cubic Y2O3 (Ia-3), Ca on Y's site next to F on O's site, charge 0, on the Y site with 6 O at 2.28 Å, atom: Ca with 5 O at 2.29 to 2.36 Å and 1 F at 2.43 Å, part of the defect by HSE06 ΔSCF on r2SCAN geometries (remark: such values missed their lab check, which had only other elements) -> core-level Ca 2p binding-energy shift (relative to Ca on Y's site at charge -1) 0.52 eV
the gas-phase protolysis Al(CH3O)Cl2 + CH3OH → Al(CH3O)2Cl + HCl by ωB97M-V//ωB97X-D3(BJ) -> reaction enthalpy at 298 K 19.6 kJ/mol, Gibbs energy of reaction at 100 °C and 1 bar 28.4 kJ/mol, Gibbs energy of reaction at 200 °C and 1 bar 31.2 kJ/mol, Gibbs energy of reaction at 300 °C and 1 bar 34.0 kJ/mol, Gibbs energy of reaction at 400 °C and 1 bar 36.8 kJ/mol
m-HfO2(001) between two Ti3AlC(001) contacts, O atom (bonded to 2 Hf at 2.01 to 2.02 Å and 1 Ti at 2.11 Å; 2.9 Å from the defect's centre; 2.1 Å into the monoclinic HfO2(001) from the electrode's outer plane) at interstitial B (0.6 Å outside the electrode's outer plane) in a stack by r2SCAN ΔSCF (remark: atoms' shifts narrowly missed their lab check; one small model of the interface; the stack's own moments are left out) -> core-level O 1s binding-energy shift (relative to the same atom without the defect) -0.26 eV
a-GaZnO (Ga:Zn = 5:1), O atom (bonded to 2 Ga and 1 Zn; 2.37 Å from the defect) at an O vacancy (charge +2; the missing O was bonded to 3 Ga; nearest metals Ga at 1.8 Å, Ga at 2.4 Å, Ga at 2.6 Å, Ga at 2.9 Å and Ga at 3.3 Å) by HSE06 on r2SCAN geometries (remark: such values missed their lab check; a learned potential made the glass; includes a lasting rearrangement of the glass) -> quadrupole coupling C_Q of ¹⁷O 6.09 MHz
rhodium aluminide (Pm-3m), vacancy-assisted Li migration, on Rh's site, paired with a vacancy of Rh, rich limits set by the pure elements or spontaneous vacancies, ignoring other compounds by RPBE on r2SCAN geometries (remark: the same calculation in r2SCAN missed its lab check; an upper bound; diffusion in real samples may be far faster) -> activation energy of diffusion with equilibrium vacancies (Rh-rich) 4.70 eV, activation energy of diffusion with equilibrium vacancies (Al-rich) 3.12 eV
AlH3(N(CH3)3) adsorbed on Al-terminated θ-CuAl2(001) precovered with 3.3 (Cp) per nm², 1.83 nm² cell by rev-vdW-DF2 (remark: the surface itself rearranges; an adsorbed state may be short-lived; the search may have missed a lower arrangement of the layer) -> shortest bond from adsorbate Al to surface Cu 2.64 Å, shortest bond from adsorbate Al to surface Al 2.73 Å, shortest bond from adsorbate H to surface Al 1.75 Å, Al-N bond length within the adsorbate 2.11 Å, C-N bond length within the adsorbate 1.48 Å, longest Al-H bond length within the adsorbate 1.81 Å
gallium nitride, Ge_Ga–Fe_Ga pair, net spin 5 μB at charge +1 and 4 μB at charge 0 by DD-r2SCAN (remark: such values missed their lab check) -> emission width at 0 K (electron capture at charge +1) 0.46 eV, emission width at 0 K (hole capture at charge 0) 0.47 eV
α-cristobalite SiO2(101) at a hydroxyl coverage of 4.9 nm⁻² (one OH per silanol Si), reaction O-H* + AlBr3 → O-AlBr2* + HBr (first ligand exchange), 1.63 nm² cell by r2SCAN+rVV10 -> change in the cell's outward dipole (after the step, with any gaseous product gone, from the surface before the step) -0.33 e Å